hafnium zirconium nitride Hf3ZrN2 (No. 74) by DFT-r2SCAN -> density of states within about 0.4 eV of the Fermi energy 0.397 states/eV per atom
magnesium cadmium mercury telluride MgCd2HgTe4 (No. 6), -1.5% uniaxial deformation along [010] by SevenNet-0+D3(BJ) (machine-learned potential) -> atomic volume 34.3 Å^3/atom